Simulation summary

PBEsol run on cubic perovskite barium titanate, uniaxial [110] strain of +1% (remark: doubtful) finished: directionally averaged hole effective mass (harmonic mean) = 1.131 m₀
PBE run on orthorhombic CsPbBr3 (Pnma) finished: theoretical energy gap = 2.1 eV
PBEsol run on GeSi2Sn (P3m1, #156), uniaxial ε_[0001] = +1.5%, ε⊥ = 0 finished: density of states N(E) averaged over approximately EF ± 0.2 eV = 0.101 states/eV per atom
PBEsol run on NiPt7 (P2/m, #10), under biaxial strain of +2% in the (001) plane finished: unit-cell parameter a = 4.833 Å, unit-cell parameter b = 2.799 Å, c = 8.914 Å, theoretical density = 19.95 g/cc, average nearest-neighbor distance = 2.683 Å, shortest Ni–X distance (X in the first shell) = 2.641 Å
PBEsol run on Li2Sn2C3 (R3m), -0.8% biaxial strain in the (0001) plane finished: density of states N(E) averaged over approximately EF ± 0.2 eV = 0.311 states/eV per atom, E_strained − E_unstrained = 1.220 meV per atom, average in-plane stress (tensile positive) = -1.691 GPa
HSE06 run on CCa2O6Si (R32, #155) finished: theoretical energy gap = 5.6 eV
PET-MAD-S 1.6 (machine-learned potential) run on TaTe4W, two-dimensional (2D) nanosheet finished: formation energy from the elements = -0.3 eV atom⁻¹
LDA run on Zn3Se2Te (Imm2) finished: formation energy from the elements = -0.6 eV atom⁻¹